Nb₂Pd₃Se₈ (Pbam) by MACE-MPA-0+D3(BJ) (machine-learned potential) => average volume per atom 22 Å3/atom